Within DFT-PBEsol, a sheet of LuScS2Br2 (remark: doubtful) is found to have a valence band maximum below the vacuum level of 6.68 eV. Within HISS, the tetragonal Au1 V8(110) surface (I4/mmm, tetragonal) (6.3 Å film) (remark: doubtful: it includes the strain energy of another functional's geometry) is found to have a surface energy of 3.29 J m⁻². An As-for-Te substitution (AsTe) (next to 1 Bi and 5 Sb) in a sheet of Bi1 Sb3 Se4 Te2 (1 in 4) was studied in DFT-HSE06 (remark: doubtful), where its total spin magnetic moment of the cell equals 0.500 Bohr magnetons and its maximum site-projected spin moment equals 0.079 Bohr magnetons. S substituting for O (site 3 of 4) in hexagonal YGaO3 (P63cm) (1 in 18) was studied in GW (G0W0@r²SCAN), where its calculated largest energy gap near the Fermi level equals 4.687 eV and its calculated ε(lowest unoccupied) − ε(highest occupied) equals 4.687 eV. Within DFT-r2SCAN, a two-dimensional crystal of zirconium nitride chloride is found to have a valence band maximum below the vacuum level of 6.78 eV. The (001) surface of SrZn (Pnma) (9.3 Å film) was studied in optB88-vdW, where its E<sub>vac</sub> − E<sub>F</sub> equals 2.76 eV. Within HISS, Ag substituting for Al in delafossite CuAlO2 (R-3m) (1 in 16) is found to have a calculated largest energy gap near the Fermi level of 2.759 eV, a total spin magnetic moment of the cell of 2 Bohr magnetons and a maximum site-projected spin moment of 0.859 Bohr magnetons. Within r²SCAN+SOC, a neutral Ag vacancy (site 1 of 3) in BaAg12 (C2/m) (26-atom cell) is found to have a near-Fermi-level density of states (DOS, window half-width ≈ 0.4 eV) of 0.273 states/eV per atom. The (010) surface of Hf2WTiO8 (Immm) (10.0 Å film) was studied in DFT-r2SCAN (remark: doubtful), where its total magnetic moment per atom equals 0.17 μB/atom. the orthorhombic Co2 Mg3 Y2(100) surface (Cmmm, orthorhombic) (7.4 Å film) was studied in HISS (remark: doubtful: it includes the strain energy of another functional's geometry), where its surface energy equals 1.21 J m⁻². Within PET-OMat-S (machine-learned potential), a neutral N vacancy (next to 3 Hf, 1 N and 3 V) in HfNb2VN4 (P3m1) (32-atom cell, from the pure elements) is found to have a ΔE<sub>f</sub> of 2.17 eV. Neutral antisite Sr on the La sublattice (SrLa) in rhombohedral La2 Ni9 Sr1 (R-3m, rhombohedral) (36-atom cell) was studied in HISS (remark: doubtful), where its total spin magnetic moment of the cell equals 9.537 Bohr magnetons. A Ni-for-Ru substitution (NiRu) in B2 TiRu (Pm-3m, cubic) (1 in 16) was studied in DFT-HSE06, where its near-Fermi-level density of states (DOS, window half-width ≈ 0.4 eV) equals 0.290 states/eV per atom. Within DFT-r2SCAN, a neutral N vacancy (next to 3 Hf and 3 Y) in Y2HfN3 (P-3m1) (24-atom cell) is found to have an average outward relaxation of the first-neighbor shell around the defect of 0.059 Å and a largest host-atom relaxation distance of 0.076 Å. Within HSE12s, TaNb3Au8 (Immm) is found to have a calculated energy gap of 0.00 eV. monoclinic Hf2 S4 Se2 Zr1 (C2, monoclinic) was studied in rVV10, where its compression modulus equals 37 GPa. the monoclinic As2 O8 Si1 Sr1(100) surface (C2/m, monoclinic) (11.8 Å film) was studied in vdW-DF3-opt1, where its E<sub>vac</sub> − E<sub>F</sub> equals 7.39 eV. Within r²SCAN+SOC, tetragonal As1 Rh5 Ti1 (P4/mmm, tetragonal) is found to have a near-Fermi-level density of states (DOS, window half-width ≈ 0.4 eV) of 0.750 states/eV per atom. rhombohedral Fe3 Hf4 V3 W2 (R-3m, rhombohedral) was studied in DFT-PBEsol, where its E<sub>form</sub> equals -0.17 eV per atom. Within DFT-HSE06, Sb substituting for P (3-fold site) in Sr3Ag2Zn2P4 (P-3m1) (1 in 12) (remark: doubtful) is found to have a near-Fermi-level density of states (DOS, window half-width ≈ 0.4 eV) of 0.032 states/eV per atom. Within SOGGA, NaSrAs (F-43m) is found to have a lowest zone-center optical phonon frequency (negative if imaginary) of 149.6 cm-1, a one-third of the trace of the high-frequency dielectric tensor of 6.675, a mean long-wavelength refractive index of 2.583 and an optical birefringence (extraordinary minus ordinary) of 0.000. Within DFT-r2SCAN, the rhombohedral Al2 La1 Y4(11-20) surface (R-3m, rhombohedral) (8.0 Å film) is found to have a nearest-neighbor distance averaged over all atoms of 3.096 Å, a slab thickness between the outermost nuclei of 5.723 Å and a minimum interatomic distance of 3.024 Å. Within DFT-PBEsol, the orthorhombic Ba4 O1 P2(110) surface (Cmce, orthorhombic) (9.7 Å film) is found to have an electron affinity of 1.53 eV. Within DFT-r2SCAN, the orthorhombic As1 Hf1(110) surface (Cmcm, orthorhombic) (10.0 Å film) is found to have an E<sub>vac</sub> − E<sub>F</sub> of 4.44 eV. tetragonal Hg3 S1 Te2 (I-4m2, tetragonal) was studied in N12-SX, where its calculated energy gap equals 0.00 eV. Within DFT-PBEsol, an Ir-for-Co substitution (IrCo) (site 2 of 4) in trigonal Co8 Mo1 Nb2 Ta1 (P3m1, trigonal) (1 in 24) is found to have a substitution energy of -0.36 eV. Within DFT-HSE06, the (11-20) surface of MgCdSSe (P3m1) (4.2 Å film) is found to have a calculated energy gap of 3.70 eV. rhombohedral Co1 Ni2 Ru1 (R-3m, rhombohedral) was studied in DFT-PBEsol, where its unit-cell edge length a equals 2.534 Å, its unit cell dimension c equals 24.44 Å, its theoretical density equals 10.17 g/cm³, its nearest-neighbor distance averaged over all atoms equals 2.477 Å and its minimum interatomic distance equals 2.457 Å. The (110) surface of TiNb2CN2 (I4/mmm) (4.3 Å film) was studied in DFT-PBEsol (remark: doubtful), where its E<sub>vac</sub> − E<sub>F</sub> equals 3.16 eV. Within MACE-MPA-0 (machine-learned potential), a neutral Te self-interstitial (Te<sub>i</sub>) in trigonal Cd3 Mg1 Se2 Te2 (P3m1, trigonal) (48-atom cell, from the pure elements) is found to have a ΔE<sub>f</sub> of 1.06 eV. The (001) surface of Co4GaSe8 (F-43m) (15.0 Å film) was studied in HSEsol, where its E<sub>vac</sub> − E<sub>F</sub> equals 5.77 eV. tetragonal Co1 Si1 Ta4 (I422, tetragonal) was studied in DFT-PBEsol, where its near-Fermi-level density of states (DOS, window half-width ≈ 0.4 eV) equals 0.831 states/eV per atom.